{"compound": "Cu2Ni3Ge2(10-11) slab", "space_group": "R-3m, No. 166", "system": "10.1 Å thick film", "method": "LDA", "density of states within about 0.2 eV of the Fermi level [states/eV per atom]": 0.605}
{"compound": "Fr5HF4", "space_group": "I4/m", "system": "(001) surface, 6.1 Å film", "method": "HISS", "ionization potential [eV]": 4.16}